First-principles data

According to HISS, BaPdGa in P21/c (on the lattice of CaPdGa) has a calculated band gap of 0.00 eV.

At the DFT-HSE06 level, Ti2ZnGa in P4/mmm (+1.2% biaxial strain in the (001) plane) shows a calculated band gap of 0.00 eV.

At the DFT-HSE06 level, Gd6TaO12 in R-3 shows a calculated band gap of 0.00 eV.

At the WC level, Kr (krypton) in Im-3m shows a calculated band gap of 7.41 eV. Measurements on Kr (solid, Fm-3m) find a band gap of 11.7 eV.

At the BEEF-vdW level, ordered Pd4Se0.5S0.5 in P-4 (+0.8% uniaxial strain along [100]) shows a calculated band gap of 0.00 eV.

At the rev-vdW-DF2 level, C2Cl4N3P in Cmcm (+0.5% biaxial strain in the (001) plane) shows a calculated band gap of 3.57 eV.

According to DFT-r2SCAN, Cd2PtSn in Cmc21 (+1% uniaxial strain along [001]) has a calculated band gap of 0.00 eV.

At the DFT-HSE06 level, BaRh3Sn2 in P6/mmm (-3% biaxial strain in the (11-20) plane, other dimensions held) shows a calculated band gap of 0.00 eV.

At the DFT-HSE06 level, KYbO2 in R-3m (remark: 4f levels left out) shows a calculated band gap of 5.67 eV.

At the DD-r2SCANH level, AgAlFBr3 in P1 shows a calculated band gap of 5.87 eV.

According to WC, Cs2Hg2Te3 in C2/m (+1.5% shear strain between [100] and [010]) has a calculated band gap of 0.33 eV.

At the DFT (LDA) level, Ti4CdSiC2 in P-6m2 shows a calculated band gap of 0.00 eV.

At the GW (G0W0 from r2SCAN) level, PbBr2 (plumbous bromide) in Pnma (on the lattice of PbCl2) shows a calculated band gap of 4.01 eV.

At the DFT-HSE06 level, In4AlP3Sb2 in Imm2 (at 2 GPa) shows a calculated band gap of 0.91 eV.

According to DFT-r2SCAN, Ti4VGe3 in I4/mcm (-2.4% uniaxial strain along [110]) has a calculated band gap of 0.00 eV.

According to LMBJ, TiMo2S8 in P-3m1 (at 1 GPa) has a calculated band gap of 0.41 eV.

According to DFT-HSE06, Ag4Ge in P4/nbm has a calculated band gap of 0.00 eV. Measurements on Ag4Ge (phase not stated) find a band gap of 0 eV (a metal, no gap).

According to DFT-r2SCAN, Ta4RhNi in I422 has a calculated band gap of 0.00 eV.

At the HSE03 level, BaSrPbF6 in Imm2 (+2% uniaxial strain along [100]) shows a calculated band gap of 6.10 eV.

At the PBE0 level, Ba4SnBr10 in I4/m shows a calculated band gap of 5.11 eV.

According to DFT-r2SCAN, wurtzite ZnSe in P63mc (-0.75% uniaxial strain along [1-100]) has a calculated band gap of 1.90 eV. Experimentally, unstrained ZnSe (wurtzite, P63mc) has a band gap of 2.8 eV (0 K, direct).

At the DFT-HSE06 level, C15 LaOs2 shows a calculated band gap of 0.00 eV. As measured, it has a band gap of 0 eV (C15, a metal, no gap).

At the mBJ level, ordered InTe0.5Se0.5 in Fmmm (-2.25% biaxial strain in the (010) plane, other dimensions held) (remark: doubtful: the gap is so narrow that the bands may be crossed or inverted) shows a calculated band gap of 0.10 eV.

According to DFT-r2SCAN, Sc5Sb in Cmmm (at 1 GPa) has a calculated band gap of 0.00 eV.

According to DFT-HSE06, MgCdSSe in R3m (-0.75% uniaxial strain along [0001]) has a calculated band gap of 2.22 eV.

According to DFT-HSE06, Cu2InAlO4 in P2/m (+1% biaxial strain in the (100) plane, other dimensions held) has a calculated band gap of 2.01 eV.

At the DFT-HSE06 level, Nb2SSeTe2 in P3m1 (P3m1 order with 20% unlike pairs) shows a calculated band gap of 0.00 eV.

At the DFT-r2SCAN level, CaIr2Pb7 in I4/mmm (on the lattice of CaIr2In7) shows a calculated band gap of 0.00 eV.

According to MS1, InSb4Al2N7 in R3m has a calculated band gap of 0.00 eV.

According to DFT (LDA), Zn2SSe in P-4m2 has a calculated band gap of 1.42 eV.

According to TASK, pyrochlore Lu2V2O7 (at 4 GPa) has a calculated band gap of 0.00 eV.

According to r2SCAN+D3(BJ), ZrSnPtSe3Te3 in Cm (+2.4% biaxial strain in the (100) plane) has a calculated band gap of 0.00 eV.